First-principles data

1. ScNi2(110) (Fd-3m) on top of Cu(110) (Fm-3m), coincidence cell 3: r²SCAN+rVV10 work of separation (WoS) 4.15 J/m², closest atomic contact across the interface 2.40 Å, junction contact potential -0.356 eV
2. Pnnm OsP2(001) on I-42d CuGaS2(101): r²SCAN+rVV10 work of separation (WoS) 1.61 J/m², closest atomic contact across the interface 2.25 Å, potential step due to the interface dipole 0.291 eV
3. AuBr(001) (P42/ncm) on top of BaSnO3(100) (Pm-3m): r²SCAN+rVV10 work of separation (WoS) 0.399 J/m², closest atomic contact across the interface 2.79 Å, potential step due to the interface dipole 1.24 eV
4. Nb3Sn(111) (Pm-3n) on top of Ge2Sb2Te5(0001) (P-3m1): r²SCAN+rVV10 (remark: this method failed a lab check: work of separation) work of separation (WoS) 2.27 J/m²
5. NbSe2(0001) (P63/mmc) on top of ZnV2O6(201) (C2/m): r²SCAN+rVV10 (remark: this method failed a lab check: work of separation) work of separation (WoS) 0.260 J/m²
6. LaRh(111) (Cmcm) on top of BaAg2(011) (Imma): r²SCAN+rVV10 work of separation (WoS) 1.30 J/m², closest atomic contact across the interface 2.78 Å, junction contact potential 1.08 eV
7. PtGe2(010) (Pnnm) on top of Ru(10-10) (P63/mmc): r²SCAN+rVV10 work of separation (WoS) 3.57 J/m², closest atomic contact across the interface 2.40 Å, junction contact potential -0.177 eV
8. GeS(100) (Pnma) on top of AlTaO4(010) (Pbcn), coincidence cell 2: r²SCAN+rVV10 work of separation (WoS) 0.468 J/m², closest atomic contact across the interface 2.07 Å, potential step due to the interface dipole 0.186 eV
9. P-4m2 HgCdTe2(100) [zincblende (110)] on P3121 BeF2(10-11): r²SCAN+rVV10 work of separation (WoS) 0.513 J/m², closest atomic contact across the interface 2.26 Å, potential step due to the interface dipole -1.76 eV
10. Na(100) (Im-3m) on top of ScPd3(100) (Pm-3m), coincidence cell 2: r²SCAN+rVV10 work of separation (WoS) 1.57 J/m², closest atomic contact across the interface 2.70 Å, junction contact potential -2.10 eV
11. MgI2(01-11) (P-3m1) on top of BaH2(100) (Pnma): r²SCAN+rVV10 work of separation (WoS) 0.846 J/m², closest atomic contact across the interface 1.85 Å, potential step due to the interface dipole 0.496 eV
12. SiC(111)B (F-43m) on top of HfS2(0001) (P-3m1): r²SCAN+rVV10 work of separation (WoS) 0.694 J/m², closest atomic contact across the interface 2.22 Å, potential step due to the interface dipole -0.0587 eV
13. YZn(100) (Pm-3m) on top of TiC(100) (Fm-3m): r²SCAN+rVV10 work of separation (WoS) 2.61 J/m², closest atomic contact across the interface 2.47 Å, junction contact potential -1.26 eV
14. Ni2B(110) (I4/mcm) on top of TiN(100) (Fm-3m): r²SCAN+rVV10 work of separation (WoS) 2.83 J/m², closest atomic contact across the interface 1.96 Å, junction contact potential 1.93 eV
15. Pb(111) (Fm-3m) on top of InSe(0001) (P63/mmc): r²SCAN+rVV10 (remark: this method failed a lab check: work of separation) work of separation (WoS) 0.386 J/m²
16. Ti(10-11) (P63/mmc) on top of NbIr3(100) (Pm-3m): r²SCAN+rVV10 work of separation (WoS) 6.79 J/m², closest atomic contact across the interface 2.45 Å, junction contact potential -0.861 eV